Formula, Symmetry, Case, Theory, Remark, Surface energy per unit area [J m-2], experiment
Na2ClBr, R-3m, "(11-20) surface, 10.4 Å film", PBE, -, 0.28, -
FeCoNi, Imm2, "(010) face, 5.2-Å-thick slab", EAM (force field), -, 1.84, -
Ta2NbC3, P-3m1, "(10-10) face, 5.4-Å-thick slab", PBEsol, -, 3.67, -
TiO2(B), C2/m, "(100) face, 5.8-Å-thick slab", SevenNet-0 (machine-learned potential), -, 0.40, "TiO2 (rutile, P42/mnm): mean surface energy = 2.2 J/m² (surface enthalpy)"
PdNi, C2/m, "(001) face, 8.6-Å-thick slab", PBEsol, -, 2.08, -
rhombohedral YOF, R-3m, "(0001) face, 6.3-Å-thick slab", PBEsol, -, 1.08, -
rutile HfO2, -, "(001) face, 4.8-Å-thick slab", revTPSS, doubtful: it includes the strain energy of another functional's geometry, 2.39, -
CuInSSe, P3m1, "(11-20) face, 6.0-Å-thick slab", PET-MAD-S 1.6 (machine-learned potential), -, 0.36, -
CsRbCl2, P-3m1, "(10-10) face, 16.0-Å-thick slab", PW91, doubtful: it includes the strain energy of another functional's geometry, 0.15, -
YScAlN3, P3m1, "(11-20) face, 8.0-Å-thick slab", PBE, -, 2.01, -
Ag, Fm-3m, "(001) surface, 10.3 Å film", SCC-DFTB (tight binding), -, 1.20, Ag (Fm-3m): mean surface energy = 1.14 J/m² (crystal-vapor)
CdZnS2, P3m1, "(11-20) face, 3.9-Å-thick slab", PBEsol, -, 0.33, -